Computed values

## LiAlO2 [P41212]
r2SCAN+D4 results
vL: 8.12 km s⁻¹
transverse sound velocity vt: 4.52 km s⁻¹
Debye temperature: 685 K
experimental value: LiAlO2 (phase not stated): Debye temperature 676 K (calorimetric, low-temperature heat capacity)